DFT results

compound & system & theory & remark & result \\
\hline
PtSi(011) surface reaction cyclo[CH(SiH2)CHCHCHCH]* → cyclo[CH(SiH)CHCHCHCH]* + H* (silicon termination, unit cell with b < a < c) & - & optB88-vdW//rev-vdW-DF2 & not checked against measurements & ΔE_rxn (species adsorbed separately) -0.18 eV \\
O vacancy close to the Si(001)/Al2O3 interface & 1.4 Å into the amorphous Al2O3 from interface 1, the upper (001) face of Si against Al2O3, total charge +1, reaction: H in the O vacancy → the vacancy + H on a nearby anion & HISS + transition-state theory with a kT/h prefactor & one path at one site in one model; not checked against measurements & log10 of the ZPE-corrected forward rate constant in s⁻¹ at 125 °C -21.4; log10 of the ZPE-corrected forward rate constant in s⁻¹ at 400 °C -7.2 \\
reaction of H3PO4 with Si(OSiH3)2F–OSiH3 (model compound for SiO2) that cleaves the Si–O linkage in aqueous solution & associative attack at 1 molar etchant, with 3 more water molecules included explicitly & LC-ωPBE-D3(BJ)/SMD//B3LYP-D4 & this method missed its lab check & ΔGRC relative to isolated reactants (T = 25 °C) 29.2 kJ/mol; Gibbs free energy change at 25 °C from the separated reactants to transition state 1 (Si-O bond-forming step) 52.2 kJ/mol; ΔG of the first intermediate (adduct) vs. separated reactants at 25 °C 40.7 kJ/mol; relative free energy at 25 °C of the adduct formed as the second intermediate, with the sum of the isolated reactants set to zero 54.3 kJ/mol; G(product complex) − G(separated reactants) at 25 °C 32.8 kJ/mol \\
the gas-phase dissociative electron attachment e⁻ + LaCl3 → LaCl2⁻ + Cl & - & CCSD(T)//ωB97X-D3(BJ) & not checked against measurements & minimum energy thermochemically required for the reaction at 0 K 3.81 eV \\
reaction Ru(CH2CHCHCH2)(CO)3(g) + 2 H2(g) → Ru(s) + 3/2 C2H4(g) + 3 CO(g) + CH4(g) & - & RPBE//rev-vdW-DF2 & this method missed its lab check, putting depositions too far uphill & ΔE_elec of reaction 1.01 eV; reaction free energy at 200 °C with each gas at 1 bar -0.85 eV; reaction free energy at 300 °C with each gas at 1 bar -1.26 eV; reaction free energy at 400 °C with each gas at 1 bar -1.65 eV \\
HfI4 on TiN(111) with θ(O) = 1 ML in the next N lattice positions and θ(H) = 1/3 ML on top of the O & undissociated, 1.08 molecules/nm² & vdW-DF2 & an idealized termination & minimum Hf-O distance between adsorbate Hf and surface O 2.08 angstrom \\
a-SiO2 with an OH site density of 4.1 sites/nm² & reaction [C11H19O2]* + HfCp(NMe2)3 → NMe2* + [C11H19O2]Hf(C5H5)(NMe2)2 (HfCp(NMe2)3 = (cyclopentadienyl)tris(dimethylamido)hafnium) at a full inhibitor layer of 2,2,6,6-tetramethyl-3,5-heptanedione (enol) (bound by Hthd + OH* → C11H19O2* + H2O; 1.4 per nm²), in-plane cell area 1.45 nm² & rev-vdW-DF2//r2SCAN+rVV10 & not checked against measurements; from a constrained structure, not a true saddle; one patch of a glass that a learned potential made; the reference layer relaxed to a lower form; the slab has a lower form & apparent barrier (transition state vs. separated reactants) 3.49 eV; activation barrier from the adsorbed state 4.28 eV \\
Gd-doped monoclinic Hf0.5Zr0.5O2 (P21/c) with Gd on 12.5% of cation sites and charge-compensating vacancies on 3.12% of O sites & film constrained in plane to the (001) net of the polar phase, biaxially strained by -2%, own lowest-energy orientation, alloy modeled by one Hf14Zr14Gd4O62 SQS & r2SCAN+rVV10 & - & volume per cation site 34.45 Å3; σ∥ (mean in-plane stress, tensile positive) -9.3 GPa \\
rock salt Al0.75Sc0.25N with Si on 6.25% of the cation sites and compensating vacancies on 2.08% of the cation sites & stress-free, one quasi-random Al32Sc12Si3N48 cell & GGA-PBEsol & the same calculation in HSE06 missed its lab check & computed VBM–CBM gap (counting any defect levels) 1.62 eV \\
amorphous InGaZnO4 of low density (4.75 g/cm³) & O atom (bonded to 1 In, 1 Ga and 2 Zn at 1.88 to 2.42 Å), defect-free, quenched sample 2 & r²SCAN & such values missed their lab check; a learned potential made the glass & ¹⁷O quadrupolar coupling constant C_Q 2.66 MHz; asymmetry parameter of the nuclear quadrupole interaction 0.74 \\
gas-phase ion-pair formation e⁻ + Co(EtCp) → Co⁺ + EtCp⁻ + e⁻ & - & ωB97M-V//ωB97X-D3(BJ) & not checked against measurements; unsure, as CCSD(T) disagrees & minimum energy thermochemically required for the reaction at 0 K 8.53 eV \\
gas-phase dissociation Co(CO)(NO)(CNMe) → Co(NO)(CNMe) + CO & CNMe: methyl isocyanide & PBE0-D3(BJ)//ωB97X-D3(BJ) & not checked against measurements & bond dissociation energy D_0 1.48 eV \\